amorphous InGaZnO$_4$ with a low mass density of 5.53 g cm⁻³, 24 In atoms, sample 6, generated by quenching, no defect introduced
functional: r2SCAN with semicore states
remark: such values missed their lab check, which had only other elements; a learned potential made the glass
mean size of the quadrupole coupling C_Q of ¹¹⁵In (over all): 216 MHz
mean size of the quadrupole coupling C_Q of ¹¹⁵In (over the 3 bonded to 4 O): 181 MHz
mean size of the quadrupole coupling C_Q of ¹¹⁵In (over the 11 bonded to 5 O): 229 MHz
mean size of the quadrupole coupling C_Q of ¹¹⁵In (over the 10 bonded to 6 O): 212 MHz

amorphous multicomponent oxide with In, Ga and Zn cations in a mole ratio of 2:2:1, 28 In atoms, sample 3, generated by quenching, no defect introduced
functional: r²SCAN
remark: such values missed their lab check, which had only other elements; a learned potential made the glass
mean size of the quadrupole coupling C_Q of ¹¹⁵In (over all): 201 MHz
mean size of the quadrupole coupling C_Q of ¹¹⁵In (over the 6 bonded to 5 O): 227 MHz
mean size of the quadrupole coupling C_Q of ¹¹⁵In (over the 21 bonded to 6 O): 186 MHz

amorphous multicomponent oxide with In, Ga and Zn cations in a mole ratio of 1:1:2, 18 In atoms, sample 5, generated by quenching, no defect introduced
functional: HSE06 on r2SCAN geometries
remark: such values missed their lab check, which had only other elements; a learned potential made the glass
mean size of the quadrupole coupling C_Q of ¹¹⁵In (over all): 237 MHz
mean size of the quadrupole coupling C_Q of ¹¹⁵In (over the 11 bonded to 5 O): 250 MHz
mean size of the quadrupole coupling C_Q of ¹¹⁵In (over the 6 bonded to 6 O): 232 MHz

amorphous multicomponent oxide with In, Ga and Zn cations in a mole ratio of 4:1:1, non-defective
functional: LAK on r2SCAN geometries
remark: such values missed their lab check, which had only other elements; a learned potential made the glass
mean size of the quadrupole coupling C_Q of ¹¹⁵In (mean over 4 quenched samples): 196 MHz
mean size of the quadrupole coupling C_Q of ¹¹⁵In (lowest of 4 quenched samples): 193 MHz
mean size of the quadrupole coupling C_Q of ¹¹⁵In (highest of 4 quenched samples): 206 MHz
scatter (1σ) of the mean size of the quadrupole coupling C_Q of ¹¹⁵In (over 4 quenched samples): 6 MHz

amorphous multicomponent oxide with In, Ga and Zn cations in a mole ratio of 4:2:3, 32 In atoms, sample 5, generated by quenching, no defect introduced
functional: r2SCAN with semicore states
remark: such values missed their lab check, which had only other elements; a learned potential made the glass
mean size of the quadrupole coupling C_Q of ¹¹⁵In (over all): 216 MHz
mean size of the quadrupole coupling C_Q of ¹¹⁵In (over the 15 bonded to 5 O): 230 MHz
mean size of the quadrupole coupling C_Q of ¹¹⁵In (over the 16 bonded to 6 O): 193 MHz

amorphous indium gallium oxide with an atomic In:Ga ratio of 3:1, 54 In atoms, sample 3, generated by quenching, no defect introduced
functional: HSE06 on r2SCAN geometries
remark: such values missed their lab check, which had only other elements; a learned potential made the glass
mean size of the quadrupole coupling C_Q of ¹¹⁵In (over all): 226 MHz
mean size of the quadrupole coupling C_Q of ¹¹⁵In (over the 20 bonded to 5 O): 235 MHz
mean size of the quadrupole coupling C_Q of ¹¹⁵In (over the 33 bonded to 6 O): 223 MHz

amorphous multicomponent oxide with In, Ga and Zn cations in a mole ratio of 5:1:3, 40 In atoms, sample 4, generated by quenching, no defect introduced
functional: LAK on r2SCAN geometries
remark: such values missed their lab check, which had only other elements; a learned potential made the glass
mean size of the quadrupole coupling C_Q of ¹¹⁵In (over all): 205 MHz
mean size of the quadrupole coupling C_Q of ¹¹⁵In (over the 18 bonded to 5 O): 226 MHz
mean size of the quadrupole coupling C_Q of ¹¹⁵In (over the 22 bonded to 6 O): 188 MHz

amorphous multicomponent oxide with In, Ga and Zn cations in a mole ratio of 2:1:1, 36 In atoms, sample 3, generated by quenching, no defect introduced
functional: r2SCAN with semicore states
remark: such values missed their lab check, which had only other elements; a learned potential made the glass
mean size of the quadrupole coupling C_Q of ¹¹⁵In (over all): 219 MHz
mean size of the quadrupole coupling C_Q of ¹¹⁵In (over the 15 bonded to 5 O): 229 MHz
mean size of the quadrupole coupling C_Q of ¹¹⁵In (over the 20 bonded to 6 O): 207 MHz